A Mo atom (bonded to 2 O and 2 Cl, and to 2 Pt of the surface) of intact adsorbed MoO2Cl2 on Pt(111) (clean surface) (coverage 0.94 per nm²) was studied in PBEsol ΔSCF on r²SCAN+rVV10 geometries (remark: not checked against measurements; partly dissociated, with a bond stretched by over 18%; less sure for a transition metal in a compound), where its vacuum-referenced Mo 3d5/2 binding-energy shift (work function of the adsorbate-free surface added) vs. gas-phase MoO2Cl2 (Mo bonded to 2 O and 2 Cl) equals -3.73 eV. A Mo atom (bonded to 6 F, and to O of the surface) of intact adsorbed MoF6 on clean β-Ga2O3(010) surface (coverage 0.73 per nm²) was studied in HSE06 ΔSCF on r²SCAN+rVV10 geometries (remark: not checked against measurements; the surface is metastable, as it has a lower form; partly dissociated, with a bond stretched by over 18%; at best metastable, as a reacted form is lower; a bond of the surface opens; less sure, as electrons probably drifted into a level that the hole pulls down; less sure for a transition metal in a compound), where its Mo 3d5/2 core-level shift with respect to Mo bound to 6 F atoms in gaseous MoF6 equals -3.93 eV. A Mo atom (in ClMoO2; bonded to 2 O and Cl, and to N of the surface) of the adsorbed product of the step N-H* + MoO2Cl2 → N-MoO2Cl* + HCl on θ-TaN(0001), with a full layer of NH in the places of the next N (coverage 1.12 per nm²) was studied in RPBE ΔSCF on r²SCAN+rVV10 geometries (remark: not checked against measurements; an idealized termination; the program warned about the relaxation's electronic state; the slab is probably too thin, so it may be 0.4 eV off; the product may have lower forms; less sure for a transition metal in a compound), where its vacuum-referenced Mo 3d5/2 binding-energy shift (work function of the adsorbate-free surface added) vs. gas-phase MoO2Cl2 (Mo bonded to 2 O and 2 Cl) equals -6.31 eV. A Mo atom (in a molecule with no bond to the surface; bonded to 6 C) of intact adsorbed Mo(CO)6 on amorphous InGaZnO4 with 6.9 OH per nm² (coverage 0.86 per nm²) was studied in r²SCAN ΔSCF on r²SCAN+rVV10 geometries (remark: not checked against measurements; one small patch, and a learned potential made the glass; the surface is metastable, as it has a lower form; less sure for a transition metal in a compound), where its Mo 3d5/2 chemical shift relative to Mo bonded to 6 C in gas-phase hexacarbonylmolybdenum(0) equals -1.17 eV, its initial-state part of the Mo 3d5/2 shift (relative to Mo bonded to 6 C in gaseous hexacarbonylmolybdenum) equals -0.33 eV and its final-state (screening) part of the Mo 3d5/2 shift (relative to Mo bonded to 6 C in gaseous hexacarbonylmolybdenum) equals -0.84 eV. A Mo atom (in Cl3MoO; bonded to O and 3 Cl, and to O of the surface) of reacted MoOCl4 (split into Cl3MoO (on Ir and O) and Cl (on Ir)) on Ir(111)-(2×2) with 0.25 ML of O in fcc sites (coverage 0.98 per nm²) was studied in RPBE ΔSCF on r²SCAN+rVV10 geometries (remark: not checked against measurements; other products may be lower; less sure for a transition metal in a compound), where its work-function-corrected Mo 3d5/2 binding-energy shift (φ of the adsorbate-free surface added) relative to Mo coordinated by O and 4 Cl in the free MoOCl4 molecule equals -4.31 eV.